First-principles data

Within DFT-r2SCAN, Mg6SnO8 (space group Fm-3m) is found to have a magnetic moment of 0.00 μ_B/atom.
Within DFT-PBEsol, the CuMg3Sc4 (104) surface (space group P4/mmm) is found to have an E_vac − E_F of 3.75 eV.
Within PET-MAD, in a cluster expansion on structures that the potential relaxed and DFT didn't, Cd2CuInS4 (space group I-42m) (pair: Cd Cu) (remark: not scaled to DFT) is found to have an ordering energy from an MLIP-based cluster expansion, scaled to DFT of 12 meV/atom.
Within DFT-r2SCAN, CsCl-type BiTh (remark: the magnetic order is undecided) is found to have a magnetic moment of 0.39 μ_B/atom.
Within DFT-r2SCAN, La2O5Sr2 (space group Cmce) is found to have an elongation of the equilibrium crystal habit of 1.02, a flatness of the Wulff polyhedron of 1.053, an area fraction of the dominant facet family in the Wulff shape of 26 %, an average surface energy γ_avg of the Wulff particle of 0.99 J/m2, an energy of formation for a particle 5 nanometres in size of -3.184 eV per atom and a Wulff crystal sphericity of 0.95.
CdHg4Se5 (space group I-4m2) was studied in r2SCAN+rVV10 (remark: 60% if the elements aren't told apart), where its area fraction of the dominant facet family in the Wulff shape equals 32 %.
BaBiPd2Sb (space group P21/m) was studied in r2SCAN+rVV10, where its ΔE_f equals -0.81 eV per atom.
HgO10V4 (space group C2/m) was studied in DFT-r2SCAN, where its atomic volume equals 13.0 A^3/atom.